Computed values

ordered Ga1.5Al0.5PN (space group Pm) was studied in DFT-LDA (remark: doubtful: it includes the strain energy of another functional's geometry), where its energy of mixing ΔE_mix (reference states: Ga3AlP4 and Ga3AlN4, both in space group Pm) equals 171.1 meV per atom.